Simulation summary

At the AM05 level, cubic BeHg3S4 [P-43m] (+2.4% (001) biaxial strain, out-of-plane dimension fixed) shows a theoretical band gap of 0.3 eV. At the optB86b-vdW level, tetragonal Co4CuSn5 [P4/mmm] (remark: doubtful: it includes the strain energy of another functional's geometry) shows a formation enthalpy of 0.1 eV per atom.